Simulation summary

Au2 Sr1 Te2 in No. 139 by DFT (r2SCAN) => volume 27.1 Å^3/atom